GaInO4Zn (P2/m), Au_Ga, Ga and Zn ordered in rows, charge -1, spin 1/2, about Cs symmetry, nucleus: O with 1 Ga at 1.82 Å, 2 Zn at 1.92 to 2.12 Å and 1 Au at 2.26 Å, 2.26 Å from the atom with the most spin, mean of 2 alike by hybrid DFT (HSE06) => site-projected net spin of p character (PAW sphere) 0.082 electrons